First-principles data

r²SCAN run on amorphous oxide of In and Zn in the atomic ratio 1:3, Zn atom (neighbours O at 1.86, 1.94, 1.97 and 2.06 Å; nearest metal In at 2.96 Å; 2.44 Å from the defect) at interstitial H (charge +1; as a hydroxyl; nearest metals Zn at 2.4 Å, Zn at 2.4 Å, Zn at 2.6 Å, Zn at 2.6 Å and In at 2.6 Å) (remark: not checked against measurements; a learned potential made the glass; without the cell's charged background, about 0.2 eV higher per unit of positive charge; with the core hole its sign may differ) finished: ΔE_B(Zn 1s, initial state) with respect to the pristine-film Zn average = 0.14 eV, Zn 1s binding energy shift in the initial-state approximation, relative to the same atom without the defect = 0.38 eV
r²SCAN run on amorphous oxide of In and Zn in the atomic ratio 1:1, Zn atom (bonded to 4 O; 3.06 Å from the defect) at interstitial H (charge -1; as a hydroxyl; nearest metals Zn at 2.4 Å, Zn at 2.5 Å, Zn at 2.8 Å, Zn at 2.8 Å and Zn at 2.8 Å) (remark: not checked against measurements; a learned potential made the glass; it may ionize in a larger cell; metals trap two of the electrons, and in HSE06 such forms are almost never as stable as charge +1; without the cell's charged background, about 0.2 eV higher per unit of positive charge; with the core hole its sign may differ) finished: ΔE_B(Zn 1s, initial state) with respect to the pristine-film Zn average = -0.12 eV, Zn 1s binding energy shift in the initial-state approximation, relative to the same atom without the defect = -0.16 eV
r²SCAN run on amorphous oxide of In and Zn in the atomic ratio 1:2, Zn atom (bonded to 4 O; 3.92 Å from the defect) at interstitial H (charge +1; as a hydroxyl; nearest metals In at 2.5 Å, In at 2.5 Å, In at 2.6 Å, In at 2.7 Å and In at 3.5 Å) (remark: not checked against measurements; a learned potential made the glass; includes a lasting rearrangement of the glass; without the cell's charged background, about 0.2 eV higher per unit of positive charge; with the core hole its sign may differ) finished: ΔE_B(Zn 1s, initial state) with respect to the pristine-film Zn average = -0.04 eV, Zn 1s binding energy shift in the initial-state approximation, relative to the same atom without the defect = 0.10 eV
r²SCAN run on amorphous oxide of Ga and Zn in the atomic ratio 2:1, Zn atom (bonded to 4 O; 3.27 Å from the defect) at an O vacancy (charge +2; the missing O was bonded to 2 Ga and 1 Zn; nearest metals Zn at 1.9 Å, Ga at 1.9 Å, Ga at 3.0 Å, Zn at 3.3 Å and Ga at 3.5 Å) (remark: not checked against measurements; a learned potential made the glass; without the cell's charged background, about 0.2 eV higher per unit of positive charge; with the core hole its sign may differ) finished: ΔE_B(Zn 1s, initial state) with respect to the pristine-film Zn average = -0.06 eV, Zn 1s binding energy shift in the initial-state approximation, relative to the same atom without the defect = 0.11 eV
r²SCAN run on amorphous 3:2:1 indium-gallium-zinc oxide, Zn atom (bonded to 5 O; 3.95 Å from the defect) at an O vacancy with one H 6.8 Å away (charge +1; as H on metal; the missing O was bonded to 2 In, 1 Ga and 1 Zn; the metals nearest to the vacant site are Zn at 1.9 Å, In at 1.9 Å, Ga at 2.3 Å, In at 2.5 Å and In at 3.4 Å) (remark: not checked against measurements; a learned potential made the glass; includes a lasting rearrangement of the glass; without the cell's charged background, about 0.2 eV higher per unit of positive charge; with the core hole its sign may differ) finished: ΔE_B(Zn 1s, initial state) with respect to the pristine-film Zn average = -0.20 eV, Zn 1s binding energy shift in the initial-state approximation, relative to the same atom without the defect = 0.14 eV
r²SCAN run on amorphous oxide of Ga and Zn in the atomic ratio 1:5, Zn atom (neighbours O at 1.94, 1.97, 2.01 and 2.03 Å; nearest metal Zn at 2.81 Å), quenched, defect-free, sample ID 5 (remark: not checked against measurements; a learned potential made the glass) finished: ΔE_B(Zn 1s, initial state) with respect to the pristine-film Zn average = 0.16 eV
r²SCAN run on amorphous oxide of Ga and Zn in the atomic ratio 1:1, Zn atom (bonded to 4 O; 3.58 Å from the defect) at interstitial H (charge -1; as a hydroxyl; nearest metals Ga at 2.5 Å, Zn at 2.6 Å, Zn at 2.8 Å, Zn at 2.8 Å and Ga at 3.1 Å) (remark: not checked against measurements; a learned potential made the glass; metals trap two of the electrons; includes a lasting rearrangement of the glass; without the cell's charged background, about 0.2 eV higher per unit of positive charge; with the core hole its sign may differ) finished: ΔE_B(Zn 1s, initial state) with respect to the pristine-film Zn average = -0.37 eV, Zn 1s binding energy shift in the initial-state approximation, relative to the same atom without the defect = 0.02 eV
r²SCAN run on amorphous Ga-Zn oxide (Ga:Zn = 1:2), Zn atom (bonded to 3 O; to 4 O without the defect; 3.00 Å from the defect) at interstitial H (charge -1; as a hydroxyl; nearest metals Zn at 2.4 Å, Ga at 2.6 Å, Zn at 2.6 Å, Ga at 2.6 Å and Zn at 3.0 Å) (remark: not checked against measurements; a learned potential made the glass; metals trap two of the electrons, and in HSE06 such forms are almost never as stable as charge +1; without the cell's charged background, about 0.2 eV higher per unit of positive charge; with the core hole its sign may differ) finished: ΔE_B(Zn 1s, initial state) with respect to the pristine-film Zn average = 0.35 eV, Zn 1s binding energy shift in the initial-state approximation, relative to the same atom without the defect = 0.54 eV
r²SCAN run on amorphous In-Ga-Zn oxide (In:Ga:Zn = 2:1:2), Zn atom (bonded to 4 O; 2.36 Å from the defect) at an O vacancy holding two H (charge 0; as two H on metals; the missing O was bonded to 3 In and 1 Zn; nearest metals In at 2.0 Å, Zn at 2.1 Å, In at 2.2 Å, In at 2.3 Å and Zn at 3.6 Å) (remark: not checked against measurements; a learned potential made the glass; with the core hole its sign may differ) finished: ΔE_B(Zn 1s, initial state) with respect to the pristine-film Zn average = -0.08 eV, Zn 1s binding energy shift in the initial-state approximation, relative to the same atom without the defect = -0.12 eV
r²SCAN run on amorphous In-Ga-Zn oxide (In:Ga:Zn = 1:4:1), Zn atom (bonded to 4 O; 3.67 Å from the defect) at an O vacancy (charge +2; the missing O was bonded to 2 In and 1 Ga; nearest metals In at 2.3 Å, Ga at 2.7 Å, In at 2.8 Å, Ga at 3.1 Å and Ga at 3.3 Å) (remark: not checked against measurements; a learned potential made the glass; without the cell's charged background, about 0.2 eV higher per unit of positive charge; with the core hole its sign may differ) finished: ΔE_B(Zn 1s, initial state) with respect to the pristine-film Zn average = -0.04 eV, Zn 1s binding energy shift in the initial-state approximation, relative to the same atom without the defect = -0.20 eV
r²SCAN run on amorphous 2:1:3 indium-gallium-zinc oxide, Zn atom (bonded to 4 O; 2.57 Å from the defect) at an O vacancy (charge +2; the missing O was bonded to 2 In and 1 Zn; nearest metals Zn at 2.4 Å, Zn at 2.6 Å, In at 2.7 Å, In at 3.0 Å and In at 3.1 Å) (remark: not checked against measurements; a learned potential made the glass; without the cell's charged background, about 0.2 eV higher per unit of positive charge; with the core hole its sign may differ) finished: ΔE_B(Zn 1s, initial state) with respect to the pristine-film Zn average = -0.10 eV, Zn 1s binding energy shift in the initial-state approximation, relative to the same atom without the defect = 0.10 eV
r²SCAN run on amorphous 1:3:6 indium-gallium-zinc oxide, Zn atom (bonded to 4 O; 3.47 Å from the defect) at an O vacancy holding one H (charge +1; as H on metal; the missing O was bonded to 1 Ga and 3 Zn; nearest metals Zn at 1.7 Å, Zn at 2.1 Å, Ga at 2.7 Å, Zn at 2.7 Å and Ga at 3.5 Å) (remark: not checked against measurements; a learned potential made the glass; without the cell's charged background, about 0.2 eV higher per unit of positive charge; with the core hole its sign may differ) finished: ΔE_B(Zn 1s, initial state) with respect to the pristine-film Zn average = 0.00 eV, Zn 1s binding energy shift in the initial-state approximation, relative to the same atom without the defect = 0.06 eV
r²SCAN run on amorphous In-Zn oxide (In:Zn = 1:5), Zn atom (bonded to 4 O and 1 H; to 4 O without the defect; 1.68 Å from the defect) at an O vacancy holding two H (charge 0; as two H on metals; the missing O was bonded to 4 Zn; nearest metals Zn at 1.9 Å, Zn at 1.9 Å, Zn at 2.3 Å, Zn at 2.4 Å and Zn at 3.1 Å) (remark: not checked against measurements; a learned potential made the glass; with the core hole its sign may differ) finished: ΔE_B(Zn 1s, initial state) with respect to the pristine-film Zn average = 0.34 eV, Zn 1s binding energy shift in the initial-state approximation, relative to the same atom without the defect = 0.37 eV
r²SCAN run on amorphous oxide of In and Zn in the atomic ratio 2:1, Zn atom (bonded to 4 O; 3.11 Å from the defect) at an O vacancy (charge 0; the missing O was bonded to 3 In; nearest metals In at 1.6 Å, In at 2.0 Å, In at 2.4 Å, Zn at 3.1 Å and In at 3.5 Å) (remark: not checked against measurements; a learned potential made the glass; with the core hole its sign may differ) finished: ΔE_B(Zn 1s, initial state) with respect to the pristine-film Zn average = 0.56 eV, Zn 1s binding energy shift in the initial-state approximation, relative to the same atom without the defect = 0.26 eV
r²SCAN run on amorphous InGaZnO4 (a-InGaZnO4), Zn atom (neighbours O at 1.93, 1.94 and 1.94 Å; H at 1.66 Å; nearest metal Zn at 2.80 Å; 1.66 Å from the defect) at an O vacancy with one H 2.4 Å away (charge -1; as H on metal; the missing O was bonded to 3 In and 1 Ga; the metals nearest to the vacant site are Ga at 1.4 Å, In at 1.9 Å, In at 2.1 Å, In at 2.5 Å and Ga at 3.4 Å) (remark: not checked against measurements; a learned potential made the glass; it may ionize in a larger cell; metals trap two of the electrons, and in HSE06 such forms are almost never as stable as charge +1; without the cell's charged background, about 0.2 eV higher per unit of positive charge; with the core hole its sign may differ) finished: ΔE_B(Zn 1s, initial state) with respect to the pristine-film Zn average = 0.46 eV, Zn 1s binding energy shift in the initial-state approximation, relative to the same atom without the defect = -0.28 eV